First-principles data

## half-Heusler ScNiSb, (110) surface, ScNiSb termination above ScNiSb
DFT-r2SCAN results
perpendicular relaxation of the outermost scandium atoms away from the slab's central plane: -0.09 angstrom
perpendicular relaxation of the outermost nickel atoms away from the slab's central plane: -0.19 angstrom
perpendicular relaxation of the outermost antimony atoms away from the slab's central plane: 0.12 angstrom

## intermetallic Zr3AuIn2 (#123), (100) surface, a half-occupied layer of AuIn2 termination above 3 Zr
DFT-r2SCAN results
perpendicular relaxation of the outermost gold atoms away from the slab's central plane: -0.01 angstrom
perpendicular relaxation of the outermost indium atoms away from the slab's central plane: -0.09 angstrom

## LuPS4 (P21/c), (100) surface, ending in S over S and S
r2SCAN+rVV10 results
perpendicular relaxation of the outermost sulfur atoms away from the slab's central plane: 0.00 angstrom

## C7H3NO4Pb (#14), (011) surface, H (out of C2O2H3) termination above H (out of ONH), C, a half-occupied layer of C, PbO, ON (out of ONH), Pb, C2O2H2 (out of C2O2H3) and OH
r2SCAN+rVV10 results
perpendicular relaxation of the outermost hydrogen atoms away from the slab's central plane: -0.35 angstrom

## intermetallic Sc4Pd2CuGa (#166), (11-20) surface, Sc4Pd2CuGa termination above Sc4Pd2CuGa
DFT-r2SCAN results
perpendicular relaxation of the outermost gallium atoms away from the slab's central plane: 0.11 angstrom
perpendicular relaxation of the outermost scandium atoms away from the slab's central plane: 0.04 angstrom
perpendicular relaxation of the outermost palladium atoms away from the slab's central plane: -0.29 angstrom
perpendicular relaxation of the outermost copper atoms away from the slab's central plane: -0.25 angstrom

## BiS2 (bismuth sulfide) (#12), (31-2) surface, S termination above S and S
r2SCAN+rVV10 results
perpendicular relaxation of the outermost sulfur atoms away from the slab's central plane: 0.07 angstrom

## LiLa2HO3 (#71), (001) surface, O termination above La
DFT-r2SCAN results
perpendicular relaxation of the outermost oxygen atoms away from the slab's central plane: -0.08 angstrom

## intermetallic PtHg4 (#229), (100) surface, a half-occupied layer of Hg termination above Pt
DFT-r2SCAN results
perpendicular relaxation of the outermost mercury atoms away from the slab's central plane: 0.30 angstrom

## C13H10CdFNO5 (#2), (011) surface, H termination above CH2
r2SCAN+rVV10 results
perpendicular relaxation of the outermost hydrogen atoms away from the slab's central plane: 0.14 angstrom

## high-temperature V3O5 (C2/c), (10-1) surface, ending in half a plane of O over O and V
DFT-r2SCAN results
perpendicular relaxation of the outermost oxygen atoms away from the slab's central plane: -0.14 angstrom

## TaNbC2 (tantalum niobium carbide) (#166), (10-14) surface, TaNbC2 termination above TaNbC2
DFT-r2SCAN results
perpendicular relaxation of the outermost carbon atoms away from the slab's central plane: 0.03 angstrom
perpendicular relaxation of the outermost tantalum atoms away from the slab's central plane: -0.15 angstrom
perpendicular relaxation of the outermost niobium atoms away from the slab's central plane: -0.15 angstrom

## ZnMnSi2O6 (C2/c), (100) surface, ending in O over O, Si, half a plane of O and ZnMn
r2SCAN+U results
perpendicular relaxation of the outermost oxygen atoms away from the slab's central plane: -2.51 angstrom